Computed values

r2SCAN+rVV10 gives Be2BO3H in R-3c (-3% biaxial strain in the (0001) plane) an electron effective mass m* of 1.23 m_0. GFN1-xTB (tight binding) gives Ge3C4 in C2/m a mh* (harmonic average over directions) of 0.311 m_0. SevenNet-l3i5 (machine-learned potential) gives Co3 Ni1 Si4 Ti2 in C222 an atomic volume of 13 Å3/atom. rev-vdW-DF2 gives C2H6Hg in P21/c (at 2 GPa) a mh* (harmonic average over directions) of 1.602 m_0. PBEsol+SOC predicts that CeRu2As2 in I4/mmm (on the lattice of CeRu2P2) has a density of states N(E) averaged over approximately EF ± 0.2 eV of 0.913 states/eV per atom. MACE-MPA-0 (machine-learned potential) gives Cr1 N4 Ti1 V2 in Imma (Imma atomic arrangement with 62% mixed pairs) an enthalpy of formation of -1.1 eV atom⁻¹. DFT (PBEsol) gives CaBi2TiO6 in R3 an atomic volume of 14 Å3/atom. r2SCAN meta-GGA gives Ag2 Sr1 Te2 in I4/mmm an electron effective mass m* of 0.24 m_0.